When the reaction N-H* + Ru(EtCp)(NC4H4) → N-Ru(EtCp)* + pyrrole (Ru(EtCp)(NC4H4) = (ethylcyclopentadienyl)(pyrrolyl)ruthenium) on AlN(0001) with 75% of the surface Al atoms bearing NH2 and 25% bearing NH3 (1.00 nm² periodic slab, gas held at 10 Pa) is calculated with transition-state theory on r2SCAN+rVV10 (remark: not checked against measurements; other bonds change too; the polar slab has an unscreened field), the Arrhenius activation energy of desorption of the gaseous product (250 °C) is 0.47 eV, the log10 of the prefactor of desorption of the gaseous product in s⁻¹ (250 °C) is 15.8 and the log10 of the rate constant of desorption of the gaseous product in s⁻¹ (250 °C) is 11.2.